{"formula": "HCOOH adsorbed on amorphous SiO2 with 2.1 OSiMe3 and 2.1 OH per nm²", "case": "coverage 0.69 per nm², intact", "xc": "rev-vdW-DF2//r²SCAN+rVV10", "remark": "not checked against measurements; distant slab atoms move, so it may depend on the cell's size; one small patch, and a learned potential made the glass; the surface is metastable, as it has a lower form; at best metastable, as a reacted form is lower in r2SCAN+rVV10", "ΔE_ads (negative means binding) [eV]": -0.60}
{"formula": "neutral Ca atom interacting with a neutral I atom in vacuum", "case": "most stable electronic state found, E = 0 for the dissociated atoms", "xc": "scalar-relativistic MP2", "remark": "not checked against measurements", "energy relative to the separated atoms at R = 1.2 Å [eV]": 89.95, "energy relative to the separated atoms at R = 1.3 Å [eV]": 62.73, "energy relative to the separated atoms at R = 1.4 Å [eV]": 44.44, "energy relative to the separated atoms at R = 1.5 Å [eV]": 31.35, "energy relative to the separated atoms at R = 1.6 Å [eV]": 21.93, "energy relative to the separated atoms at R = 1.8 Å [eV]": 9.786}
{"formula": "L12 Al3Sc(111) / about 10 Å of melt-quenched TiN / L12 Al3Sc(111) junction", "case": "energetically lowest of 3 small configurations, bottom layer first, close-packed directions parallel, twinned leads", "xc": "r²SCAN + Landauer transport", "remark": "this method missed its lab check on sharp joins of pure metals; a learned potential made the glass; the film has reacted with the leads; it has moments that may be an artifact", "spin-up resistance-area product [fΩ m²]": 11.0, "specific resistance for spin-down electrons [fΩ m²]": 10.9}
{"formula": "reaction of [B(OH)3-OH]⁻ with HF in water that breaks the B-O bond of the anion", "case": "1 M etchant, +3 explicit H2O, dissociative route", "xc": "ωB97M-V/SMD//B3LYP-D4", "remark": "this method missed its lab check", "G(reactant complex) − G(separated reactants) at 25 °C [kJ/mol]": 1.9, "Gibbs energy of the first transition state relative to the separated reactants (B-O breaks, 25 °C) [kJ/mol]": 7.5, "ΔG(intermediate) vs. separated reactants (bond broken, site left vacant, 25 °C) [kJ/mol]": -27.4, "free energy of the second transition state (formation of the B–F bond) relative to the isolated reactants at 25 °C [kJ/mol]": -2.0, "Gibbs free energy change from the separated reactants to the product complex at 25 °C [kJ/mol]": -26.2}
{"formula": "OH/H2O-terminated GaN(0001) (3:1, one ligand on every top Ga) after HCl adsorption at 5.7 nm⁻²", "case": "A = 1.05 nm² per surface cell", "xc": "r²SCAN+rVV10", "remark": "a rebuilt layer, which a real surface needn't reach; the polar slab has an unscreened field; the starting surface has a lower form", "initial mean Bader charge of surface N later bonded to 1 added H [e]": -1.66, "mean Bader charge of surface N bonded to 1 added H, after modification [e]": -1.53, "average backbond length to Ga before the modification for surface N bound to 1 of the added H (intact backbonds only) [Å]": 1.939, "mean d(N–Ga) of intact back bonds, post-modification, surface N with 1 added H [Å]": 1.929}
{"formula": "cubic In2O3", "case": "point defect N_O, Q = +3 e, N_unpaired = 2, off-site relaxation of N, free-carrier scattering omitted, N_defect = 1 x 10^20 cm^-3", "xc": "PBEsol (partly with r²SCAN force constants) + T-matrix and Boltzmann transport", "remark": "the same calculation in r2SCAN missed its lab check on dopants that give free carriers; the defect's scattering is probably a little low; leaves out scattering by the defect's spin or reorientation; rough, as an atom is too loosely held to be harmonic", "mean phonon-defect scattering rate τ⁻¹ at a frequency of 0.5 THz [ns⁻¹]": 1.4, "mean phonon-defect scattering rate τ⁻¹ at a frequency of 1 THz [ns⁻¹]": 66, "mean phonon-defect scattering rate τ⁻¹ at a frequency of 1.5 THz [ns⁻¹]": 140, "mean phonon-defect scattering rate τ⁻¹ at a frequency of 2 THz [ns⁻¹]": 56, "mean phonon-defect scattering rate τ⁻¹ at a frequency of 3 THz [ns⁻¹]": 110, "mean phonon-defect scattering rate τ⁻¹ at a frequency of 4 THz [ns⁻¹]": 100}
{"formula": "Si0.5Ge0.5(001)-(2×1) at the Si in-plane lattice parameter (ε = −2.0%), otherwise clean", "case": "reaction BCl2* → BCl* + Cl* (decomposition of an adsorbed fragment; the group's Cl moves to a surface Si atom that is two bonds from its site, and its B atom bonds to a surface Ge atom that is two bonds from its site) at the two atoms of one dimer (Si-BCl2 and Si-Cl), lateral cell area of 2.36 nm²", "xc": "rev-vdW-DF2//r²SCAN+rVV10", "remark": "not checked against measurements; a state with two lone dangling bonds may have a lower, spin-polarized form; one random arrangement of the alloy", "ΔrE [eV]": 0.07}
{"formula": "slab model of the orthorhombic Pca21 Hf0.5Zr0.5O2 (111) surface (free-standing, 4 cation layers)", "case": "polar axis along c, alternating Hf and Zr planes, 1 OH⁻ adsorbed on the positive surface and 1 H⁺ on the negative surface per 45 Å² cell", "xc": "r²SCAN+rVV10", "remark": "not checked against measurements", "distance between cation planes 1 and 2, counting from the positively polarised side [Å]": 2.960, "distance between cation planes 2 and 3, counting from the positively polarised side [Å]": 2.946, "distance between cation planes 3 and 4, counting from the positively polarised side [Å]": 2.936}
{"formula": "surface step SiHCl2(ads) → SiCl2(ads) + H(ads) on CsCl-structured RuSi(110) with mixed Ru/Si termination", "xc": "r²SCAN+rVV10//rev-vdW-DF2", "remark": "the same calculation in rev-vdW-DF2 missed its lab check", "intrinsic activation energy of the surface step, from the adsorbed reactant [eV]": 0.55}
{"formula": "m-HfO2", "case": "nearest-neighbor Li_i–N_O pair, energetically preferred configuration in each charge state", "xc": "r2SCAN meta-GGA", "remark": "the pair may not be bound; its two charges lie on unlike sites or axes; not checked against measurements", "(+2/0) defect level above the top of the valence band [eV]": 0.63, "shift per unit pressure of the (+2/0) defect level measured from the valence band edge, ET − EV [meV/GPa]": -3, "pressure coefficient of EC − ε(+2/0) [meV/GPa]": 9}
{"formula": "P21/c HfO2 co-doped with 12.5% Gd and 6.25% Ce on the cation sublattice, charge-compensated by vacancies on 3.12% of O sites", "case": "0 GPa, Hf26Gd4Ce2O62 quasirandom supercell, single configuration", "xc": "HSE06 on r²SCAN+rVV10 geometries", "remark": "not checked against measurements; the polar phase is strongly distorted; 4f levels left out", "energy of the highest filled state with respect to the polar Pca2_1 phase's, with the anions as the alignment reference [eV]": -0.07, "anion-aligned conduction band edge, with the polar Pca21 phase's conduction band edge as zero [eV]": 0.13}
{"formula": "bare tungsten(110)", "case": "reaction Zr(NMe2)4 → C8H23N4Zr* + H* (by C-H scission; Zr(NMe2)4 = tetrakis(dimethylamido)zirconium) at a full inhibitor layer of butanethiol (bound by BuSH → C4H9* + S* + ½ H2; 2.7 per nm²), slab cell with a surface area of 1.48 nm²", "xc": "r²SCAN+rVV10", "reacting C-H distance at the transition state [Å]": 1.50, "reacting H-W distance at the transition state [Å]": 1.98, "reacting C-W distance at the transition state [Å]": 3.08}
{"formula": "gaseous Ru(O2CH)3⁺", "case": "triplet, cation of: tris(formato)ruthenium", "xc": "r²SCAN-D4//ωB97X-D3(BJ)", "singlet energy relative to the triplet (without ZPE) [eV]": 0.32}
{"formula": "gas-phase reaction SiCl2(NH2)2 → SiCl2(NH2) + NH2", "xc": "a collision-limit estimate on r²SCAN-D4//PBE0-D3(BJ)", "remark": "not checked against measurements", "log10 of the upper limit to the high-pressure-limit rate constant (s⁻¹) at 200 °C": -29.0, "log10 of the upper limit to the high-pressure-limit rate constant (s⁻¹) at 300 °C": -20.7, "log10 of the upper limit to the high-pressure-limit rate constant (s⁻¹) at 400 °C": -14.8}
{"formula": "tetragonal (P42/nmc) Hf0.5Zr0.5O2 with Zn on 3.12% of the cation sites and compensating vacancies on 1.56% of the O sites", "case": "clamped to the polar phase's (111) plane at 0% biaxial strain, in its own lowest orientation, one quasi-random Zr16Hf15ZnO63 cell", "xc": "HSE06 on r²SCAN+rVV10 geometries", "remark": "not checked against measurements", "computed band gap Eg (counting any defect levels) [eV]": 5.70}
{"formula": "diamond cubic Si", "sg": "#227", "case": "nearest-neighbor Zn_Si–As_Si pair, charge -1, atom: As with 3 Si at 2.39 Å and 1 Zn at 2.46 Å, part of the defect", "xc": "PBEsol ΔSCF on r²SCAN geometries", "remark": "such values missed their lab check; one k-point can split like atoms by about 0.3 eV", "As 3d BE shift referenced to the arsenic-on-silicon defect with charge +1 [eV]": -1.09}